{"formula": "am-InGaZnO4", "case": "O atom (bonded to 3 In and 1 Zn at 2.11 to 2.35 Å), pristine, quenched model 1", "xc": "DFT (r2SCAN)", "remark": "such values missed their lab check; a learned potential made the glass", "¹⁷O quadrupolar coupling constant C_Q [MHz]": -1.79, "EFG asymmetry parameter η": 0.68}